DFT results

crystal; symmetry; system; functional; Γ_4ph/Γ_total of heat-carrying phonons at 300 K (r2SCAN, BTE, mass of one element changed) [%]; Λ50 at 300 K (phonon BTE, r2SCAN, mass of one element changed) [nm]; κL along a at 300 K (BTE, r2SCAN, one element's mass modified) [W/m·K]; b-axis lattice thermal conductivity at 300 K (BTE, r2SCAN) with the atomic mass of one element changed [W/m·K]; κL along c at 300 K (r2SCAN BTE, mass of one atomic species changed) [W/m·K]
MgHg2Te3; Cc, no. 9; temperature: 300, mass of: Mg, mass: 200.6; Boltzmann equation in r2SCAN, with Mg's mass set to 200.6; 37.0; 25.0; 0.75; 0.72; 0.78
Hg2CdS3; Cc, no. 9; temperature: 300, mass of: Cd, mass: 200.6; Boltzmann equation in r2SCAN, with Cd's mass set to 200.6; 42.6; 5.6; 0.67; 0.64; 0.76
Au2O3; Fdd2; temperature: 300, mass of: O, mass: 197.0; Boltzmann equation in r2SCAN, with O's mass set to 197; 3.7; 108.4; 10.89; 10.26; 6.00